Simulation summary

Task: estimate the rev-vdW-DF2 result for the reaction CH3OH* → CH3* + OH* on Ir(111) precovered with 2.9 PF3 per nm² (1.03 nm² cell).
Answer: r(C···O) of the scissile bond in the transition structure 2.08 Å, absolute value of the transition-state imaginary frequency, frozen slab 547 cm-1, net Bader charge of the adsorbate at the transition state -0.12 e and zero-point energy contribution to the forward activation barrier -0.15 eV